First-principles data

DFT-r2SCAN run on L12 Ni3Ge [Pm-3m] finished: mean distance to the nearest neighbour = 2.498 Å, lattice constant a = 3.533 Å, mean distance from the Ni site to its 12 nearest neighbours = 2.498 Å; vs measured: a = 3.57 Å (ordered Cu3Au type)
DFT-r2SCAN run on yttrium scandium gallium nitride Y3Sc2Ga2N7 [R-3m], lattice parameters set to Y3Sc2Al2N7 values finished: mean distance to the nearest neighbour = 2.265 Å, mean distance from the Ga site to its 6 nearest neighbours = 2.198 Å
r2SCAN+D3(BJ) run on InSbSSe2 [P3m1], +1.5% shear strain between [11-20] and [1-100] finished: mean distance to the nearest neighbour = 2.708 Å, shortest distance from In to its first shell of neighbours = 2.645 Å, longest distance from In to its first shell of neighbours = 2.882 Å
DFT-HSE06 run on barium thiosilicate (Ba2SiS4) [P21/m], lattice parameters set to Sr2SiS4 values finished: mean distance to the nearest neighbour = 2.374 Å, mean distance from the Ba site to its 6 nearest neighbours = 3.123 Å